a single In adatom on Si(100)-(2×1):H (1 H per Si dimer atom) was studied in r2SCAN+rVV10 (remark: may depend on the cell and k-mesh), where its shortest distance to an H atom at the most stable adsorption site equals 2.88 Å, its height above the topmost atom of the clean surface at the most stable adsorption site equals -0.31 Å, its Bader charge in the most favourable adsorption site equals 0.59 e and its unsigned Hirshfeld spin moment of the adatom in its ground-state adsorption site equals 0.00 μB.